DFT results

Calculations on a Rh₂Si contact on BeTe(110) with r2SCAN yield an interfacial energy γ of 1.07 J m-2.
With r²SCAN+rVV10, we obtain for R3m BaTiO3(11-20) on Pnma La2TiO5(001) an ideal work of separation of 1.59 J m-2, a shortest interatomic distance across the interface of 1.92 Å and an interface dipole potential step ΔV of 1.52 eV.
With r2SCAN, we obtain for Rh on amorphous ZrO2 (remark: a learned potential made the glass; this method failed a lab check: effective work function on HfO₂) an EWF of 4.763 eV.
Calculations on cubic CaF₂(111) on cubic Cu(111) with r²SCAN+rVV10 (remark: this method missed its lab check) yield a normal component of the film's electronic dielectric tensor of 2.21.